Computed values

Fe5PtNi4(110) surface (space group Pmmm), 8.4 Å thick layer by PBE -> vacuum work function 4.91 eV